DFT results

r2SCAN+U predicts that CsV3F9 (No. 191) has a reflectance (450 nm) of 4 %, a reflectance (550 nm) of 4 %, a reflectance (633 nm) of 3 % and a reflectance (650 nm) of 3 %. DFT (r2SCAN) gives DyCo3Ga2 (No. 191) a net moment without 4f moments of 0.00 μB per formula unit.